* Ge2Pt5RuSi (Amm2, No. 38): r²SCAN N(E) within ~0.2 eV of EF 0.420 states/eV per atom
* V4ZnSnC2 (P-6m2): HSE06 N(E) within ~0.2 eV of EF 0.451 states/eV per atom
* YAl2 (P6/mmm): MS-B86bl N(E) within ~0.2 eV of EF 0.409 states/eV per atom, avg. Fermi velocity vF 5.948 10⁵ m/s
* Ag3Mg3Zn2 (P-62m, No. 189): HSE06 N(E) within ~0.2 eV of EF 0.259 states/eV per atom
* IrMoNiZn (I-4m2, No. 119), in the unit cell of TaIrNiZn: LAK N(E) within ~0.2 eV of EF 0.305 states/eV per atom, avg. Fermi velocity vF 3.696 10⁵ m/s, degree of spin polarisation around EF 48.73 %, largest on-site spin moment 0.650 μ_B
* AuCu5 (P-62m, No. 189), in the unit cell of AuZn5: HISS+SOC N(E) within ~0.2 eV of EF 0.242 states/eV per atom
* Ca2MgRh2 (Immm, No. 71): HSE06 N(E) within ~0.2 eV of EF 0.288 states/eV per atom
* CuGa2HfPd (I-4m2, No. 119), in the unit cell of HfPdCuSi2: LDA N(E) within ~0.2 eV of EF 0.627 states/eV per atom
* FeGa2S4 (P-42m, No. 111): optB88-vdW (remark: not the ground state) N(E) within ~0.2 eV of EF 0.273 states/eV per atom, degree of spin polarisation around EF -99.97 %, largest on-site spin moment 3.207 μ_B
* CaPt3SrZn (R3m, No. 160), -0.75% strain applied along the [1-100] axis: r²SCAN N(E) within ~0.2 eV of EF 0.280 states/eV per atom, elastic strain energy 0.565 meV per atom, tension-positive uniaxial stress -1.256 GPa
* ordered In0.5Ga0.5 (P4/mmm, No. 123): r²SCAN N(E) within ~0.2 eV of EF 0.391 states/eV per atom
* 1T-SiTe2 (P-3m1): MS-PBEl (remark: doubtful) N(E) within ~0.2 eV of EF 0.423 states/eV per atom
* Y3Rh2Ag (P4/mmm), +0.75% biaxial strain in the (001) plane: r²SCAN (remark: doubtful) N(E) within ~0.2 eV of EF 0.703 states/eV per atom, elastic strain energy 0.951 meV per atom
* ordered Sr0.5Ca0.5AgGa (P-3m1, No. 164): HSE06 N(E) within ~0.2 eV of EF 0.499 states/eV per atom
* Ta2CuAs4 (P-4m2): TASK N(E) within ~0.2 eV of EF 0.320 states/eV per atom
* ordered VGe0.75Sn0.25 (R3m, No. 160): r²SCAN N(E) within ~0.2 eV of EF 0.833 states/eV per atom